DFT results

With CHGNet 0.3.0 (machine-learned potential), we obtain for CdZnGeO₄ (Pmc2₁) a volume of 11.1 Å³ per atom.

Calculations on InS (P6₃/mmc) with PBE+D3(BJ) yield an elastic constant C33 of 37.38 GPa, an elastic constant C44 of 9.90 GPa and a Poisson's ratio (Hill average) of 0.270.

With PET-OMat-S+D3(BJ) (machine-learned potential), we obtain for CaZn₂S₂Se (P3m1) a volume of 23.8 Å³ per atom.

With PBEsol, we obtain for ScAlCO (P63mc) a density of 3.602 g/cm³, a mean distance to the nearest neighbour of 1.950 Å, a lattice constant a of 3.236 Å, a lattice constant c of 10.16 Å and a mean distance from the Sc site to its 6 nearest neighbours of 2.244 Å.

With PBEsol, we obtain for LiMnPO₄ (I4̄) (lattice fixed to that of LiCoPO₄) a net magnetic moment of 0.71 μB per atom.

Calculations on ScInO₃ (C2/m) with PBEsol yield a formation energy of -2.58 eV per atom.

Calculations on Pb₂SnTiO₆ (Amm2) ((001) in-plane biaxial strain of +0.5%) with PBE yield a theoretical band gap of 2.25 eV.

With optB88-vdW, we obtain for A15 Nb₃Ge a density of states within about 0.2 eV of the Fermi level of 1.389 states/eV per atom.